Simulation summary

compound; symmetry; functional; remark; electron effective mass [m₀]
InAl₂As₂P; Pm; PBEsol; doubtful; 0.16
SrPb₂F₆; Immm; AM05; -; 0.78
Bi₄SOSe₂Cl₄; Cm; LDA; -; 0.79
Ag4Sn2SeS3Te2; P1; r2SCAN; -; 0.08
Ga4Al3NP6; R3m; HSE06; -; 0.26
La₆Cu₂SiGeSe₁₄; P3; PBEsol; -; 0.76
BaMgPt2O6; Amm2; LDA; -; 1.30
barium aluminum niobate; P4/mmm; PBEsol; doubtful; 0.41